DFT results

Q: What does r²SCAN+U give for Cu2Ga4O7 [C2/m]?
A: The ΔH_f is -1.80 eV/atom.

Q: What does r²SCAN+rVV10 give for portlandite calcium hydroxide?
A: The ΔH_f is -2.05 eV/atom.
Experimentally, it has a formation enthalpy of -986.59 kJ/mol (298 K).

Task: estimate the r²SCAN result for Sc2Hf8Sn2N9 [R-3m].
Answer: crystal density 11.29 g/cc, decomposition energy (negative if stable) 45 meV atom⁻¹ and density of states at the Fermi level 0.23 per eV per atom

Task: estimate the r²SCAN result for Zn2AlSiPSe4 [C222].
Answer: ΔH_f -0.73 eV/atom